## Mg2PtSn [P4/mmm]
LDA results
cell volume per atom: 18.7 Å^3/atom

## ordered In0.6Ga0.4As0.4Sb0.6 [C2], N_As center (next to 4 In), 1/6 substitution
r²SCAN results
lattice parameter a: 6.114 angstrom
b lattice parameter: 30.82 angstrom
c lattice constant: 4.320 angstrom
mean distance between the dopant and its 4 nearest neighbours: 2.242 angstrom
volume change per atom: -3.853 %

## Ba3Cu2O5, slab model of the (010) surface, thickness ≈ 8 Å, indices referred to the ordered cell, Pb substituted for the outermost Ba
r²SCAN results
highest spin moment of any atom: 0.265 Bohr magnetons

## La5Ga2(001) slab [C2/c], 4.3 Å thick film
r²SCAN results
density of electronic states g(E) within roughly 0.2 eV on either side of the Fermi level: 1.103 states/eV per atom